Calculated properties

With r²SCAN on r²SCAN+rVV10 geometries, we obtain for an F atom (in F6Mo; bonded to Mo, and to Zn of the surface) of reacted MoF6 (turned into F6MoO (with O from the slab, on In and Zn)) on a-InGaZnO₄ (6.9 OH/nm²) (surface coverage 0.86 nm⁻²) (remark: one small patch, and a learned potential made the glass; the surface is metastable, as it has a lower form; other products may be lower) a ground-state Bader charge of F of -0.72 e, a F Bader charge (core-hole state, incl. hole charge) of -0.03 e and an adsorbate's uptake of Bader electrons in response to core ionisation (overstates the charge transfer) of 0.21.
With TASK on r²SCAN geometries, we obtain for GaAs (F-43m) with Cd replacing 1.56% of the Ga atoms (3.4×10²⁰ cm⁻³) (non-SOC calculation, ordered array of neutral impurities, host at its undoped r2SCAN lattice constants) (remark: not checked against measurements) a relative band velocity at EF (doped/undoped, with the dopant-array band-folding correction) of 0.94, a Bloch spectral weight of the unfolded band at the Fermi level EF of 86 %, a relative Cd weight in the band's Fermi-surface states of 3.0 % and a contribution of the replaced host atom to the band at the Fermi surface before doping of 0.4 %.
With r²SCAN+rVV10, we obtain for polar orthorhombic (Pca21) Hf0.5Zr0.5O2 with Ca on 3.12% of the cation sites and compensating vacancies on 1.56% of the O sites ((111) film at +2% biaxial strain, one quasi-random Zr16Hf15CaO63 cell) a Q_Bader(Ca), mean of 1.58 e, a Q_Bader(Hf), mean of 2.73 e, a Q_Bader(Zr), mean of 2.69 e and a Q_Bader(O), mean of -1.36 e.
With B2GP-PLYP-D3(BJ)//ωB97X-D3(BJ), we obtain for the gas-phase ion-pair formation e⁻ + HfCl3(NSi2H6) → HfCl2(NSi2H6)⁺ (rearranged) + Cl⁻ + e⁻ (remark: not checked against measurements) a 0 K thermochemical threshold energy of 8.03 eV.
With optB88-vdW on rev-vdW-DF2 geometries, we obtain for an ordered monolayer of the phosphonic acid C6H7O3P (R-PO(OH)2 → RPO3* + H2, R = phenyl) on clean Mo(110) single-crystal surface (packing density 3.58 molecules/nm², 1 per supercell) (remark: this kind of calculation missed its lab check; such changes were mostly too negative; noisy by about 0.05 eV) a change in work function after coating (Δφ) of -1.98 eV.
With rev-vdW-DF2, we obtain for the MoO(NH₂)Cl(ad) → MoO(HCl)(NH)(ad) step on the Mo/N termination of β-Mo₂N(001) (remark: this method puts whole depositions too far uphill) a ΔE_rxn (species adsorbed separately) of 1.85 eV.
Calculations on the reaction cyclo[CCHCHCHCH]* → CHCHCHCCH* on Si-terminated MnP-type RhSi(011) (axes b < a < c) with optB88-vdW//rev-vdW-DF2 (remark: not checked against measurements) yield a ΔE_rxn (species adsorbed separately) of 0.65 eV.
With ωB97M-V//ωB97X-D3(BJ), we obtain for gaseous CF2CHO (remark: not checked against measurements) an adiabatic IP of 9.16 eV.
Calculations on an O atom (bonded to 2 In and 2 Zn at 1.98 to 2.18 Å) in amorphous In-Zn oxide (In:Zn = 1:2) (defect-free, quenched sample 2) with DFT (r2SCAN) (remark: such values missed their lab check; a learned potential made the glass) yield a NQCC C_Q for ¹⁷O of 3.08 MHz and an asymmetry parameter η of the electric field gradient tensor of 0.82.
With DFT (r2SCAN), we obtain for C dopant on the Ge lattice site at the Shockley partial with 90° between its line and Burgers vector in cubic Ge [No. 227] (Burgers vector 1/6⟨112⟩, line along ⟨110⟩, glide plane (111), core structure: glide set, with the double-period reconstruction, one defect per 16.1 Å of line) (remark: this method missed its lab check in Si) a defect–dislocation binding energy at EF = EV + 0.02 eV, positive for attraction of 0.78 eV and a defect–dislocation binding energy at EF = EV + 0.24 eV, positive for attraction of 0.78 eV.
Calculations on Ce-substituted ZrO₂ with the tetragonal P42/nmc structure and an Ce cation fraction of 6.25% (in-plane cell vectors of the polar phase's (111) plane scaled by -2% biaxial strain, own orientation of lowest energy, one special quasi-random Zr₃₀Ce₂O₆₄ cell) with r²SCAN+rVV10 yield an ECN of Ce of 7.6, a mean bond length around Ce of 2.289 Å, an ECN of Zr of 6.7, a mean bond length around Zr of 2.150 Å, an ECN of O of 3.3 and a mean bond length around O of 2.157 Å.
With PBEsol on HSE06 geometries, we obtain for a magnesium substitutional in c-Si (charge +1, spin 3/2, about Td symmetry, nucleus: Si with 4 Si at 2.35 to 2.36 Å, 7.73 Å from the atom with the most spin, mean of 12 alike) (remark: a mean over unlike nuclei or directions; the isotropic part lacks core polarization) a ²⁹Si isotropic hyperfine coupling constant of -1.70 MHz and a ²⁹Si dipolar hyperfine coupling T (A∥ = a_iso + 2T) of -0.78 MHz.
With ωB97M-V//r²SCAN+rVV10, we obtain for adsorbed TiCl₄ on clean AlN(101̄0) (undissociated, 1.08 molecules/nm²) (remark: not checked against measurements; partly dissociated, with a bond stretched by over 18%) an adsorption energy, defined as E(adsorbate/surface) − E(surface) − E(free adsorbate) of -4.81 eV.
Calculations on the Σ13 (431)[-111] symmetric tilt grain boundary in CsCl-type IrAl with DFT (r2SCAN) (remark: not checked against measurements) yield a grain-boundary energy γGB of 1.384 J m⁻² and a V_exc per unit area of 0.38 Å.
Calculations on interstitial Na atom at an intrinsic stacking fault (ISF) on (111) in cubic InSb [No. 216] (in the q = +1 charge state) with HSE06 on r²SCAN geometries (VASP) (remark: not checked against measurements; uncertain by about 0.005 eV from the potential step across the fault) yield a minimum segregation energy over sites in the planar fault, for the side of the polar fault on which the defect has the lower energy, negative if bound to the fault of -0.215 eV.
With r²SCAN+rVV10, we obtain for the reaction Zn (adatom) + Al (top layer) → Zn (top layer) + Al (adatom) (incorporation of an adatom) on clean AlN(10-10) (1.23 nm² cell) (remark: not checked against measurements) an E_inc (negative = favorable) of 1.56 eV.
With rev-vdW-DF2, we obtain for BCl₃ on the bare Ta-terminated θ-TaN(0001) surface (undissociated, 1.12 molecules/nm²) (remark: the same calculation in r2SCAN+rVV10 missed its lab check; the surface is metastable, as it has a lower form; at best metastable, as a reacted form is lower in r2SCAN+rVV10) an adsorption energy, defined as E(adsorbate/surface) − E(surface) − E(free adsorbate) of -2.50 eV.
Calculations on CsCl-type PdAl with RPBE (remark: not checked against measurements) yield a ballistic-limit conductance per cross-sectional area, current crossing the (001) plane of 0.890 ×10¹⁵ S/m², a ballistic-limit conductance per cross-sectional area, current crossing the (110) plane of 0.903 ×10¹⁵ S/m², a ballistic-limit conductance per cross-sectional area, current crossing the (111) plane of 0.935 ×10¹⁵ S/m² and a mean ballistic G/A, averaged over all planes of 0.906 ×10¹⁵ S/m².
With rev-vdW-DF2, we obtain for subsurface interstitial S under the Al(111) surface (2.0 S atoms/nm², most stable site up to 2.15 Å deep) (remark: a host atom moved far off its site) a ν_min(S) (lowest of 3 modes, fixed host) of 207 cm-1, a second lowest of the three S normal-mode frequencies in a rigid host of 216 cm-1 and a highest of the three vibrational frequencies of S (host atoms fixed) of 302 cm-1.
With hybrid DFT (HSE06), we obtain for oxygen vacancy with incorporated fluorine near the interface between amorphous SiO₂ and the amorphous InGaZnO₄ beneath it (distance from interface 2 into the amorphous InGaZnO₄: 6.3 Å) (remark: one site in one model) a spin-only total magnetic moment of the supercell, charge state +1 of 0.00 Bohr magnetons, a nearest-neighbor distance of the F atom, to Zn, charge state +1 of 2 Å and an IAO charge on the fluorine atom (q = +1) of -0.65 e.
With RPBE//r²SCAN+rVV10, we obtain for initially bare Si0.5Ge0.5(100), with buckled dimers (p(2×2)), after adsorbing 3.3 F per nm² (1.23 nm² cell) (remark: one random arrangement of the alloy; r2SCAN+rVV10 missed its lab check on level shifts) a vacuum-level shift ΔE_vac from the unmodified surface, with the slab-interior potential as reference of 0.71 eV.
With a collision-limit estimate on CCSD(T)//PBE0-D3(BJ), we obtain for the gas-phase reaction HfCp(OMe)3 → HfCp(OMe)2 + OMe (remark: not checked against measurements) a log10 of the upper-bound first-order rate constant (s⁻¹) in the high-pressure limit at 200 °C of -33.4, a log10 of the upper-bound first-order rate constant (s⁻¹) in the high-pressure limit at 300 °C of -24.2 and a log10 of the upper-bound first-order rate constant (s⁻¹) in the high-pressure limit at 400 °C of -17.7.
Calculations on dissociative electron ionisation of an isolated IrF(CO) molecule into IrF⁺, neutral CO and 2 outgoing electrons with ωB97M-V//ωB97X-D3(BJ) (remark: not checked against measurements) yield a 0 K thermochemical threshold energy of 11.89 eV.
Calculations on hydrogen interstitial migration in trigonal Ta₂C [No. 164] (tunnelling ignored, direction of most rapid transport, along the (001) planes, exposed to 1 bar of H₂ gas, dilute limit assumed, formation of compounds disregarded) with PBEsol + harmonic transition-state theory on rescaled r²SCAN geometries and vibrations (remark: not checked against measurements; beyond the dilute limit, so only a formal value) yield a log₁₀[Φ/(atoms m⁻¹ s⁻¹)] at 100 °C of 18.9, a log₁₀[Φ/(atoms m⁻¹ s⁻¹)] at 400 °C of 19.0 and a log₁₀[Φ/(atoms m⁻¹ s⁻¹)] at 800 °C of 19.0.
With hybrid DFT (HSE06), we obtain for interstitial H in amorphous In-Ga-Zn-O with an In:Ga:Zn atomic ratio of 1:2:1 (structure 6, 171 atoms per cell) (remark: a learned potential made the glass; not checked against measurements; the RPA puts such levels lower in energy) a depth of the (+1/-1) level below the conduction band edge with each charge state at its most stable site and only the hydride counted at -1 of -0.75 eV and a +1/-1 transition level depth below the conduction band edge, from the global-minimum site of each charge state of -0.43 eV.
Calculations on missing O atom near the interface of amorphous Al₂O₃ with amorphous SiO₂ (2.1 Å from interface 2 in a-Al₂O₃, coordinated by 3 Al) with DFT (r2SCAN) (remark: one site in one model; a metastable level in HSE06; includes a wider rearrangement of the stack; not converged with the cell's size; a lower structure may be missing; the same calculation in HSE06 missed its lab check) yield a (+2/+1) charge transition level above the a-Al₂O₃ VBM of 2.81 eV.
Calculations on an O atom (bonded to 3 In at 2.05 to 2.15 Å) in amorphous In-Ga-Zn oxide (In:Ga:Zn = 4:1:1) (defect-free, quenched sample 4) with DFT (r2SCAN) (remark: such values missed their lab check; a learned potential made the glass; the sign means little, as η is near 1) yield a NQCC C_Q for ¹⁷O of 5.43 MHz and an asymmetry parameter η of the electric field gradient tensor of 0.96.
Calculations on substitutional Zr (Zr_Al) in the off-centre configuration in tetragonal CuAl₂ [No. 140] with DFT (r2SCAN) (remark: not checked against measurements; a host atom left its site as it relaxed) yield an E_f − E_f,min for Zr sites, Cu-rich limit bounded by zero native defect formation energy of 0.00 eV, an E_f − E_f,min for Zr sites, Al-rich limit bounded by zero native defect formation energy of 0.00 eV and a defect formation energy relative to the lowest-energy Zr site, with chemical potentials halfway between their extremes of 0.00 eV.
With DD-PBE0 on HSE06 geometries, we obtain for Ge on In's site next to N on O's site in bixbyite In2O3 [Ia-3] (charge +3, spin 1/2, on the In site with 6 O at a mean 2.19 Å, about C1 symmetry, nucleus: In with 5 O at 2.09 to 2.17 Å, 3.03 Å from the atom with the most spin) (remark: the isotropic part lacks core polarization) an isotropic hyperfine coupling constant a_iso for ¹¹⁵In of -17.7 MHz and a ¹¹⁵In dipolar hyperfine coupling T (A∥ = A_iso + 2T) of 1.84 MHz.
With B3LYP-D4/C-PCM, we obtain for the third saddle point along the reaction coordinate for Si–O cleavage by HF₂⁻ in water (SiO₂ modeled as a Si(OSiH₃)₃-OSiH₃ cluster) (3 further explicit waters, etchant at 1 mol/L, associative path; at this point: Si-O breaks) a length of the Si–O bond to the leaving group of 2.214 Å and an unsigned wavenumber of the imaginary mode of 107 cm-1.
With r²SCAN+rVV10, we obtain for tricarbonyl(trimethylenemethane)ruthenium adsorbed on a full inhibitor layer of bis(dimethylamino)dimethylsilane (bound by SiMe2(NMe2)2 + H* → SiC4H12N* + C2H7N; 1.8 per nm²) on a-Al₂O₃ (7.2 OH/nm²) (slab cell with a surface area of 1.11 nm²) (remark: not checked against measurements; one patch of a glass that a learned potential made; the slab has a lower form) an E_ads of the molecule (negative = bound) of -0.55 eV.
Calculations on CH₃C(ads) → CH₂C(ads) + H(ads) on the Rh(211) surface with rev-vdW-DF2 (remark: this method missed its lab check) yield an activation energy (Ea) relative to the adsorbed reactant state of 0.68 eV.